Computed values

r2SCAN+rVV10 run on KSr2NpBr8 (P2/m) finished: calculated band gap Eg = 1.90 eV
DFT-r2SCAN run on cubic tripotassium hexafluoroaluminate (#225) finished: principal component of the electric field gradient at the aluminum site = 0.00 ×10²¹ V/m², principal component of the electric field gradient at the fluorine site = 4.78 ×10²¹ V/m², ηQ(F) = 0.00
DFT-r2SCAN run on Ba2Ag5Ge3 (P-4m2) finished: reflection dip wavelength λ_dip = 700 nm, reflectance at the dip minimum = 53 %
DFT-r2SCAN run on NiAuIn2 (Imm2) finished: R(450 nm) = 54 %, R(550 nm) = 57 %, R(633 nm) = 57 %, R(650 nm) = 59 %